DFT results

| Compound | Space group | Theory | Result |
|---|---|---|---|
| Bi3TeCl7 | P3m1 | r2SCAN+rVV10 shifted to the HSE06 gap | onset of direct absorption at 1 per μm 3.44 eV; calculated onset above band gap 0.38 eV; onset of direct absorption at 10 per μm 3.55 eV; direct absorption at 589 nm 0.00 per μm; efficiency of an ideal solar cell 0.5 μm thick by direct absorption 1.3 % |
| As1 In3 Se4 Zn1 | P1, No. 1 | r2SCAN+rVV10 shifted to the HSE06 gap | refractive index at 589 nm (nearly perpendicular to the ab plane) 3.04; refractive index at 589 nm (at 9° from a) 3.05; refractive index at 589 nm (nearly perpendicular to the ac plane) 3.10 |
| Br8 F1 Tc2 | P-1, No. 2 | r2SCAN+rVV10 | net moment 0.45 μB/atom |
| Bi2 Ni3 Se2 | R-3m, No. 166 | r2SCAN | mean interband ε2 from 800 to 2500 nm 25 |
| C8H9N3 | P2_1/c, No. 14 | r2SCAN+rVV10 shifted to the HSE06 gap | refractive index at 589 nm (along b) 1.79; refractive index at 589 nm (at 10° from a) 1.85; refractive index at 589 nm (nearly perpendicular to the ab plane) 2.01 |
| Cu1 Pd1 Ti1 | I4mm, No. 107 | r2SCAN | absorption of a small sphere in water (400 to 700 nm) 9.6 μm²/μm³; absorption of a small sphere in water (700 to 1350 nm) 4.4 μm²/μm³ |
| YbFe6Ge6 | P6/mmm | r2SCAN | nearest neighbours (Fe–Ge) 2.51 Å; nearest neighbours (Ge–Ge) 2.52 Å; nearest neighbours (Yb–Ge) 2.81 Å |
| Ac3MoN5 | I4/mcm | r2SCAN | electron density of states mass 1.6 m_e; effective density of conduction states at 300 K 5.3e+19 per cm³; distance to the next conduction band 0.46 eV; hole mass 0.82 m_e; hole density of states mass 4.7 m_e; effective density of valence states at 300 K 2.6e+20 per cm³ |
| C12H11N3O3 | P-1, No. 2 | r2SCAN+rVV10 | nearest neighbours (C–H) 1.08 Å; nearest neighbours (C–O) 1.23 Å; nearest neighbours (O–N) 1.23 Å; nearest neighbours (C–N) 1.31 Å; nearest neighbours (C–C) 1.37 Å |
| Cu1 Ni1 | Pmma, No. 51 | r2SCAN | mean Bader basin volume (Ni) 11.0 Å³; mean Bader basin volume (Cu) 10.8 Å³ |
| BaVO(H2PO4)(PO4)·H2O | P21/c | r2SCAN+U shifted to the HSE06 gap | refractive index at 589 nm (along b) 1.66; refractive index at 589 nm (at 4° from a) 1.67; refractive index at 589 nm (nearly perpendicular to the ab plane) 1.79 |
| K3LiNp2S6 | C2/m | r2SCAN+rVV10 shifted to the HSE06 gap | calculated onset above band gap 0.01 eV; onset of direct absorption at 10 per μm 3.58 eV; direct absorption at 589 nm 0.00 per μm; efficiency of an ideal solar cell 0.5 μm thick by direct absorption 11.2 % |
| As2 Cs4 Pd1 S8 | P-1, No. 2 | r2SCAN+rVV10 | calculated least direct gap 2.08 eV |
| C6H14ClGdN10O7 | P-1, No. 2 | r2SCAN+rVV10 | energy of formation -0.66 eV/atom |
| Eu2 N8 Si5 | Pmn2_1, No. 31 | r2SCAN | gap slope with pressure -18.3 meV/GPa; calculated gap slope with log volume 3.08 eV; calculated least direct gap slope with log volume 3.02 eV; log moment slope with log volume 0.02; hydrostatic bulk modulus 168 GPa |
| Hf1 Ir6 Zn5 | Cmmm, No. 65 | r2SCAN | states at the Fermi level 0.36 per eV per atom |